Computed values

W3SeS5 [Cmc21] by r²SCAN+rVV10 => ΔHf -0.9 eV/atom
cubic FeSc [Pm-3m] by r2SCAN meta-GGA => ΔHf 0.1 eV/atom
tetragonal Cd28Li3Se32V [P-42m] by r2SCAN meta-GGA => ΔHf -0.8 eV/atom
monoclinic Cl3Ga8H3P8 [C2/m] by r²SCAN+rVV10 => ΔHf -0.6 eV/atom
Mg3HgS2Br4 [C2/m] by HSE06 hybrid DFT => ΔHf -1.4 eV/atom
RbTa8B2Te8 [Pmn21] by r2SCAN meta-GGA => ΔHf -0.6 eV/atom
SrCa2SbI3 [P4/mmm] by r2SCAN meta-GGA => ΔHf -1.7 eV/atom
tetragonal CuHgTi2 [P4/nmm] by r2SCAN meta-GGA => ΔHf -0.1 eV/atom
Ba3V2O8 [R-3m] by r²SCAN+U => ΔHf -3.1 eV/atom
tetragonal O4RhV [I4_1md] by r²SCAN+U => ΔHf -1.8 eV/atom
cubic Ba7KNb4O24Sc4 [P-43m] by r2SCAN meta-GGA => ΔHf -3.3 eV/atom
Ba9As2Se6 [C2/m] by r2SCAN meta-GGA => ΔHf -2.1 eV/atom
Y3InAs2Te2 [R-3m] by r2SCAN meta-GGA => ΔHf -1.5 eV/atom
tetragonal CuPt5 [I4/mmm] by DFT (PBEsol) => ΔHf -0.1 eV/atom
orthorhombic B4CaO7 [Pnma] by r2SCAN meta-GGA => ΔHf -2.8 eV/atom; vs lab value: B4CaO7 (P21/c): formation enthalpy -798.8 kcal/mol (single crystal, 298 K)
monoclinic B3CaN [P2_1/c] by r2SCAN meta-GGA => ΔHf -0.7 eV/atom
BaSr3Ti4O12 [I4mm] by HSE06 hybrid DFT => ΔHf -3.3 eV/atom
monoclinic BiLiO8W2 [P2/c] by r2SCAN meta-GGA => ΔHf -2.2 eV/atom
K2CuVTe4 [Fddd] by r²SCAN+rVV10 => ΔHf -0.7 eV/atom
monoclinic Ir5NbTaZn2 [C2/m] by r2SCAN meta-GGA => ΔHf -0.5 eV/atom
orthorhombic AuPt5 [Pmmn] by r2SCAN meta-GGA => ΔHf 0.0 eV/atom
cubic CoMnRhSb [F-43m] by r2SCAN meta-GGA => ΔHf -0.3 eV/atom
PdSnTe4 [P2/m] by r²SCAN+rVV10 => ΔHf -0.2 eV/atom
CrSn3Ge12Te16 [R3m] by r2SCAN meta-GGA => ΔHf -0.1 eV/atom